First-principles data

a Si dangling-bond site backed by three N and substituted with P, near the interface of Si3N4 on the polar orientations of Al0.25Ga0.75N (amorphous Si3N4 on Al0.25Ga0.75N(000-1) (N face), interface no. 2, 1.0 Å from the interface into the Si3N4) was studied in HSE06 (remark: one site in one model; the defect moves or rebonds away from this site; this method missed its lab check), where its transition level above valence band of Al0.25Ga0.75N (+2/0) equals 1.83 eV.
The reaction Sn(tfac)3* + F* → Sn vacancy + SnF(tfac)3(g) (tfac = trifluoroacetylacetonate) at a top Sn atom (originally bonded to 6 F) on SnF4(001) (1.65 nm² supercell) was studied in rev-vdW-DF2//r2SCAN+rVV10 (remark: not checked against measurements; a state may be metastable; crowded by its periodic images), where its desorption energy of the etch product equals 2.67 eV.
gaseous Ru(SiF3)F4 was studied in ωB97X-D3(BJ) (remark: a species has a lower, rearranged form), where its dipole moment equals 0.63 D.
The La–P complex (LaZr–PSi) in zircon-type ZrSiO4 (lowest-energy structure taken separately for each charge) was studied in HSE06 (remark: its two charges lie on unlike sites or axes; not checked against measurements), where its transition level above valence band (0/-2) equals 5.86 eV, its pressure coefficient of the transition level's height above the valence band (0/-2) equals 23 meV/GPa and its pressure coefficient of the transition level's depth below the conduction band (0/-2) equals 5 meV/GPa.
Within r2SCAN, the Mg–vacancy complex (MgHf–VO) in hafnium zirconate (Pc) (O site, 2 Hf + 1 Zr neighbours at a mean 2.11 Å, net moment 1 μB at charge +1 and 0 μB at charge 0) (remark: one charge is never the lowest (negative U); such values missed their lab check) is found to have an effective phonon energy (charge +1, along the +1/0 configuration coordinate) of 29 meV, a relaxation energy (charge 0, from the geometry of charge +1) of 1.18 eV, a Huang Rhys factor (charge 0, from the geometry of charge +1) of 28, an effective phonon energy (charge 0, along the +1/0 configuration coordinate) of 36 meV and an emission width at 0 K (electron capture at charge +1) of 0.57 eV.
the reaction cyclo[C(CH3)(SiCl)CHCHCHCH]* → cyclo[C(CH3)(Si)CHCHCHCH]* + Cl* on Si-terminated HfSi(210) (axes b < c < a) was studied in RPBE//rev-vdW-DF2 (remark: not checked against measurements), where its reaction energy (each species adsorbed separately) equals 0.00 eV.
phosphorus interstitial in the subsurface region of Ir(100) (1.7 P atoms/nm², lowest-energy site 2.15–4.3 Å below the surface) was studied in r2SCAN+rVV10 on rescaled rev-vdW-DF2 geometries (remark: the same calculation in rev-vdW-DF2 missed its lab check on pure metals; the real surface reconstructs, unlike this one; a host atom moved far off its site), where its absorption energy (P taken from gaseous PH3 minus 3/2 H2, negative if exothermic) equals 1.50 eV.
a parallel bilayer of GaSe in AbbA BccB stacking (at -4% biaxial strain, sites lettered from the bottom, anions in capitals) was studied in optB86b-vdW (remark: not checked against measurements; sensitive to the choice of valence shells), where its interlayer spacing between the facing atomic planes equals 3.291 Å.
A Zn atom (bonded to 4 O; 1.92 Å from the defect) at an O vacancy (charge +2; the missing O was bonded to 4 Zn; nearest metals Zn at 1.9 Å, Zn at 2.1 Å, Zn at 2.4 Å, Zn at 3.0 Å and Zn at 3.3 Å) in amorphous Ga-Zn-O with Ga:Zn = 1:2 was studied in LAK on r2SCAN geometries (remark: such values missed their lab check; a learned potential made the glass), where its quadrupole coupling C_Q of ⁶⁷Zn equals 30.2 MHz.
Within RPBE on r2SCAN geometries, indium in place of an iridium atom in amorphous Ir45Ta55 (mean value over the sites sampled) (remark: the same calculation in r2SCAN missed its lab check; a learned potential made the glass; some hops end in hardly any well; only 2 sites gave a value; sites were chosen for an easy hop of the host's atom) is found to have an activation energy of the vacancy hop relative to Ir's own (barrier difference less binding) of -0.61 eV.
Within HSE06, the Cl–Si complex (ClO–SiAl) in sapphire (aluminum(III) oxide) (charge -1, spin 1/2, about C1 symmetry, nucleus: O with 3 Al at 1.82 to 1.88 Å and 1 Si at 2.03 Å, 2.03 Å from the atom with the most spin) is found to have an isotropic ¹⁷O hyperfine coupling a of -41.1 MHz, an axial ¹⁷O hyperfine coupling b (A∥ = a + 2b) of -8.47 MHz, a quadrupole coupling eQVzz/h of ¹⁷O of -2.08 MHz, a field-gradient asymmetry η of 0.36, a net spin on the atom (in its Voronoi cell) of 0.057 electrons and a net s spin on the atom (in its PAW sphere) of 0.005 electrons.
Within ωB97M-V/C-PCM//B3LYP-D4, aqueous germanium–germanium bond oxidation in the Ge(GeH3)3–GeH3 cluster model of Ge with ClO⁻ as the oxidant (oxidation by a one-step mechanism, 1 mol dm⁻³ etchant, 3 explicit water molecules added) (remark: this method missed its lab check; only the oxidant's O transfer was searched, and its Cl transfer may be much faster; ωB97M-V's barriers for Ge and SiGe are far above those from measured etch rates) is found to have a Gibbs energy barrier at 25 °C (largest rise from the reactants or any minimum reached first) of 114.7 kJ/mol and a log10 of the Eyring rate per bond in s⁻¹ (25 °C, 1 mol/L of etchant) of -7.3.
Within PBE0-D3(BJ)/SMD//B3LYP-D4, Si-Si scission by OH⁻(aq) (Si model cluster: SiF3-SiH2SiH3) (3 additional explicit water molecules, 1 M etchant, associative mechanism) (remark: this method missed its lab check; the change with temperature is unreliable) is found to have a log10 of the Eyring rate per bond in s⁻¹ (80 °C, 1 mol/L of etchant) of 3.6.
Within optB88-vdW on rev-vdW-DF2 geometries, an ordered monolayer of the silanetriol C2H8O3Si (O-H* + R-Si(OH)3 → O-Si(OH)2R* + H2O, R = ethyl) on 4H-SiC(0001), with one OH on each top Si atom (3.49 molecules/nm², 2 per cell) (remark: this kind of calculation missed its lab check; on the hexagonally stacked one of this polytype's two terraces; such changes were mostly too negative; the silanes aren't cross-linked; the uncoated slab has two close forms, which differ in work function) is found to have a change in work function on coating (the step in the vacuum level, with no band bending) of 0.51 eV.
Si–O bond scission in SiH(GeH3)2-OH, a molecular model of SiGe, via acidic hydrolysis with H3O⁺ in water (3 additional explicit water molecules, 1 M etchant, associative mechanism) was studied in r2SCAN-D4/SMD//B3LYP-D4 (remark: this method missed its lab check; probably too high, as the hydronium must stay beside the bond), where its Gibbs energy of the reactant complex relative to the separated reactants (25 °C) equals 25.4 kJ/mol, its Gibbs energy of the first transition state relative to the separated reactants (Si-O forms and H transfer, 25 °C) equals 55.7 kJ/mol, its Gibbs energy of the intermediate relative to the separated reactants (adduct, 25 °C) equals 52.7 kJ/mol and its Gibbs energy of the second transition state relative to the separated reactants (Si-O breaks and H transfer, 25 °C) equals 55.5 kJ/mol.
Tc substituting for Ge (TcGe) in rutile germanium(IV) oxide (lowest-energy structure taken separately for each charge) was studied in r2SCAN (remark: not checked against measurements), where its relaxation volume (charge +2, Fermi level at the valence band top) equals 5.4 Å³ and its relaxation volume (charge +2, Fermi level at the conduction band bottom) equals 21.9 Å³.
An ordered monolayer of the thiol C6H6S (R-SH → RS* + H*, R = phenyl, H* on a surface anion) on bare monoclinic ZrO2(001) (2.48 molecules per nm², 2 per cell) was studied in rev-vdW-DF2 (remark: this kind of calculation missed its lab check), where its monolayer thickness (from the uncoated surface's top atom to the molecules', not counting H) equals 3.7 Å.
Within rev-vdW-DF2, CO2 on the (10-15) surface of ruthenium precovered with 8.9 CO species per nm² (supercell area of 1.35 nm²) (remark: this method missed its lab check on clean surfaces; the layer rearranges into a higher form than its reference, and a lower one may exist; the search may have missed a lower arrangement of the layer) is found to have an adsorption energy (negative if bound) of -0.42 eV and a change in adsorption energy from the clean surface (positive if weaker) of 0.78 eV.
Within r2SCAN, Ir substituting for C (IrC) in Ti2CN (I41/amd) (alloy with an ordered atomic arrangement) is found to have a Bader charge of Ir of -1.36 e, a magnetic moment of Ir of 0 μB, a relaxation volume of 15.0 Å³ and a shortest Ir-Ti distance of 2.33 Å.
S diffusion into the Si/Ti-terminated Ti5Si3(0001) surface (S areal density 2.1 nm⁻², from the energetically preferred site in the top 2.15 Å to that 2.15–4.3 Å below the surface) was studied in RPBE + harmonic transition-state theory on rescaled rev-vdW-DF2 geometries and vibrations (remark: not checked against measurements), where its log10 of the rate constant in s⁻¹ (200 °C) equals -24.0, its log10 of the rate constant in s⁻¹ (300 °C) equals -17.6 and its log10 of the rate constant in s⁻¹ (400 °C) equals -13.0.
Within HSE06, Tc on Sn's site in rutile SnO2 (P42/mnm) (charge 0, spin 3/2, about D2h symmetry, nucleus: O with 1 Tc at 2.03 Å and 2 Sn at 2.07 Å, 2.03 Å from the atom with the most spin, mean of 2 alike) is found to have an isotropic ¹⁷O hyperfine coupling a of 1.16 MHz, an axial ¹⁷O hyperfine coupling b (A∥ = a + 2b) of -2.39 MHz, a quadrupole coupling eQVzz/h of ¹⁷O of 6.44 MHz, a field-gradient asymmetry η of 0.09, a net spin on the atom (in its Voronoi cell) of 0.070 electrons and a net p spin on the atom (in its PAW sphere) of 0.029 electrons.
Within ωB97M-V/SMD//B3LYP-D4, Si–O bond cleavage in SiF3-OSi(OH)3 (a cluster model of SiO2) by F⁻ in aqueous solution (6 additional explicit water molecules, 1 M etchant, associative mechanism) (remark: this method missed its lab check) is found to have a Gibbs energy of the fourth intermediate relative to the separated reactants (adduct, 25 °C) of -35.0 kJ/mol, a Gibbs energy of the fifth transition state relative to the separated reactants (Si-O breaks, 25 °C) of -25.7 kJ/mol and a Gibbs energy of the product complex relative to the separated reactants (25 °C) of -38.8 kJ/mol.
Within r2SCAN, Mn substituting for Ti (MnTi) in tetragonal strontium titanium trioxide (I4/mcm) (spin-polarized, total moment 4 μB at charge state -1 and 5 μB at charge state -2) (remark: one charge would lose its carrier to a band; depends on the cell's size; may include a distortion of the host itself) is found to have a mass-weighted displacement ΔQ between the charge states (-1/-2) of 5.12 amu^½ Å and a largest displacement of an atom between the charge states (-1/-2) of 0.27 Å.
Within rev-vdW-DF2, SiHI2 adsorbed on Ru/Si-terminated CsCl-type RuSi(110) precovered with 3.1 PF3 per nm² (supercell area of 0.97 nm²) (remark: this method missed its lab check on clean surfaces) is found to have a formation energy (against HI(g), SiH4(g) and H2(g)) of -2.86 eV and a change in adsorption energy from the clean surface (positive if weaker) of 0.64 eV.
Pb_1 on Hf(0001) was studied in transition-state theory on r2SCAN+rVV10 with PBEsol's prefactor (remark: this method missed its lab check on barriers; the slab's magnetism may be an artefact), where its rate per path of hopping in the easiest direction (25 °C) equals 2.2e+09 s⁻¹, its rate per path of hopping in the easiest direction (100 °C) equals 7.7e+09 s⁻¹ and its rate per path of hopping in the easiest direction (250 °C) equals 3.3e+10 s⁻¹.
the Ga_Si defect near the interface of SiO2 with the polar faces of Al0.25Ga0.75N (5.8 Å into amorphous SiO2 from interface 2 (N face, (000-1), of Al0.25Ga0.75N), site bonded to 4 O) was studied in r2SCAN (remark: one site in one model; shallow levels aren't counted; includes a wider rearrangement of the stack), where its stable charge with the Fermi level at the VBM of Al0.25Ga0.75N equals 2 e and its stable charge with the Fermi level at the CBM of Al0.25Ga0.75N equals -1 e.
the reaction Rh(cod)(Cp)* → Rh(cyclo[CCH2CH2CHCHCH2CH2CH])(Cp)* + H* on Rh(211) precovered with 11.2 H per nm² (1.78 nm² cell, cod: 1,5-cyclooctadiene) was studied in harmonic transition-state theory on optB88-vdW//rev-vdW-DF2 (remark: the same calculation in rev-vdW-DF2 missed its lab check on clean surfaces' barriers; an adsorbate's ring lies on the surface, and has nearly left its metal; the barrier may be too high, as the path starts above the reactants' lowest state; may be too fast, as any rise to the separated fragments isn't counted), where its log10 of the forward rate constant in s⁻¹ (200 °C) equals 0.0, its log10 of the forward rate constant in s⁻¹ (300 °C) equals 2.1 and its log10 of the forward rate constant in s⁻¹ (400 °C) equals 3.7.
HCl on CoSi2(111) with Si termination and an N precoverage of 5.4 per nm² (supercell area of 1.12 nm²) was studied in r2SCAN+rVV10//rev-vdW-DF2 (remark: the same calculation in rev-vdW-DF2 missed its lab check on clean surfaces; the surface itself rearranges; the layer rearranges into a lower form than its reference; an adsorbed state may be short-lived; only a state on top of the layer, and a chemisorbed one may have been missed; may include a further rebuilding of the surface; the layer is metastable), where its adsorption energy (negative if bound) equals -0.23 eV.
The ligand transfer O* + SOCl2 → O-SOCl* + Cl*, which hands Cl to a top Ni atom (originally bonded to 5 O) on pristine NiO(100) surface (1.38 nm² supercell) was studied in RPBE//r2SCAN+rVV10 (remark: not checked against measurements; a higher saddle may lie on the way; the saddle covers only a later part of the step; the saddle covers only part of the step; the saddle may be that of another motion), where its reverse barrier equals 0.10 eV.
Within ωB97M-V//ωB97X-D3(BJ), the gas-phase dissociative electron attachment e⁻ + GeCl3(hfac) → GeCl2(hfac)⁻ (rearranged) + Cl (hfac: hexafluoroacetylacetonato) (remark: not checked against measurements) is found to have a thermochemical threshold energy at 0 K of -0.69 eV.
The band of the Si-O stretch of OH bonded to Hf and Si (one mode per cell) at the reacting site after the step O-H* + Hf(NEt2)4 → O-Hf(NEt2)3* + HNEt2 on hydroxylated (101) face of α-cristobalite SiO2 with 4.9 OH nm⁻² present as single silanols (1.6 nm² surface cell) was studied in rev-vdW-DF2 (remark: the product may have lower forms), where its mean length of the stretching bonds equals 1.662 Å.
The Ba–S complex (BaHf–SO) in m-hafnium(IV) oxide (charge +1, spin 1/2, on the O site with 3 Hf at a mean 2.08 Å, about C1 symmetry, nucleus: S with 2 O at 1.66 to 2.02 Å, 3 Hf at 2.48 to 3.21 Å and 1 Ba at 2.84 Å, part of the defect and with the most spin) was studied in PBEsol on HSE06 geometries (remark: this charge is never the stable one; the isotropic part lacks core polarization), where its isotropic ³³S hyperfine coupling a equals 185 MHz and its axial ³³S hyperfine coupling b (A∥ = a + 2b) equals 46.4 MHz.